DFT results

Task: estimate the r2SCAN meta-GGA result for SnPtTb (P-62m, hexagonal).
Answer: number of 5p electrons per tin atom in filled states 2.9 and EF-referenced center of mass of the occupied Sn 5p partial DOS -3.28 eV